Computed values

Q: What does hybrid DFT (HSE06) give for orthorhombic AlCu2BS4 (space group Aem2)?
A: The ΔE_f is -0.66 eV atom⁻¹.

Task: estimate the hybrid DFT (HSE06) result for rhombohedral CeNF (space group R-3m).
Answer: ΔE_f -2.80 eV atom⁻¹

Task: estimate the DFT (r2SCAN) result for monoclinic AlCoPt (space group C2/m) (remark: doubtful: it includes the strain energy of another functional's geometry).
Answer: ΔE_f -0.64 eV atom⁻¹

Q: What does DFT (r2SCAN) give for cubic InLiCs2Cl6 (space group Fm-3m)?
A: The ΔE_f is -1.95 eV atom⁻¹.

Q: What does rev-vdW-DF2 give for TiSe2 (space group P63/mmc)?
A: The ΔE_f is -1.02 eV atom⁻¹.

Q: What does DFT (r2SCAN) give for A15 RhV3?
A: The ΔE_f is -0.37 eV atom⁻¹.

Task: estimate the DFT (r2SCAN) result for IrAlF6 (space group R-3).
Answer: ΔE_f -2.67 eV atom⁻¹

Task: estimate the LAK result for tetragonal MoKCs2BrCl5 (space group I4mm) (remark: doubtful: it includes the strain energy of another functional's geometry).
Answer: ΔE_f -1.99 eV atom⁻¹

Task: estimate the DFT (LDA) result for tetragonal ZnAuNi2 (space group P4/mmm).
Answer: ΔE_f -0.13 eV atom⁻¹

Task: estimate the DFT-PBEsol result for tetragonal GaCuMg4 (space group I422).
Answer: ΔE_f -0.12 eV atom⁻¹

Task: estimate the BEEF-vdW result for NaIn3As2S2 (space group P-4m2).
Answer: ΔE_f -0.56 eV atom⁻¹

Q: What does PET-MAD-S 1.6 (machine-learned potential) give for tetragonal BiCaBa (space group P4/nmm)?
A: The ΔE_f is -0.96 eV atom⁻¹.

Task: estimate the DFT (LDA) result for tetragonal MgLiBN2 (space group I-4m2).
Answer: ΔE_f -1.23 eV atom⁻¹

Task: estimate the hybrid DFT (HSE06) result for YPd2Sb (space group P63/mmc) (remark: doubtful: it includes the strain energy of another functional's geometry).
Answer: ΔE_f -1.11 eV atom⁻¹

Q: What does DFT-PBEsol give for Ta2SnO6 (space group C2/m)?
A: The ΔE_f is -2.52 eV atom⁻¹.

Task: estimate the DFT (r2SCAN) result for Ti3Mo (space group I4/mmm).
Answer: ΔE_f 0.06 eV atom⁻¹

Task: estimate the DFT-PBEsol result for tetragonal Cu8Ge (space group I4/mmm).
Answer: ΔE_f -0.02 eV atom⁻¹

Task: estimate the DFT (LDA) result for rhombohedral AgCo2Ge4 (space group R-3m).
Answer: ΔE_f -0.16 eV atom⁻¹

Task: estimate the DFT (r2SCAN) result for tetragonal MoAg2MgSe4 (space group I-4) (remark: not the ground state).
Answer: ΔE_f -0.47 eV atom⁻¹

Q: What does hybrid DFT (HSE06) give for ZrSnSe4 (space group P2/m) (remark: doubtful: it includes the strain energy of another functional's geometry)?
A: The ΔE_f is -0.91 eV atom⁻¹.

Q: What does TPSS give for tetragonal Rh3Cr2 (space group I4/mmm) (remark: doubtful: it includes the strain energy of another functional's geometry)?
A: The ΔE_f is -0.04 eV atom⁻¹.

Task: estimate the PBEsol+D3(BJ) result for rhombohedral Ag6SbPS6 (space group R3).
Answer: ΔE_f -0.20 eV atom⁻¹

Q: What does DFT (r2SCAN) give for tetragonal Cr4Ta3Hf (space group P4/mmm) (remark: doubtful: the reference from which the result counts may be unsound)?
A: The ΔE_f is 0.19 eV atom⁻¹.

Q: What does hybrid DFT (HSE06) give for trigonal Cd6K3Rb3AsP5 (space group P31m)?
A: The ΔE_f is -0.40 eV atom⁻¹.